DFT results

HSE06-D3(BJ)//r2SCAN+rVV10 gives the etch step (*O)SiF3 + HF(g) → *OH + SiF4(g) (HF breaking the last Si-O back bond; once the site has reacted with 2 HF) on α-cristobalite SiO2(101) at 4.9 NH2/nm² (lateral cell size: 1.63 nm²) (remark: the surface is metastable, as it has a lower form) a slab LUMO energy vs. vacuum after reaction, with any gas-phase product removed of -0.73 eV.